Simulation summary

compound	symmetry	system	functional	lowest optical phonon at the zone centre (negative if imaginary) [cm⁻¹]
Co9TiTa2	P-3m1, no. 164	+3% biaxial strain in the (0001) plane	EAM (force field)	90.99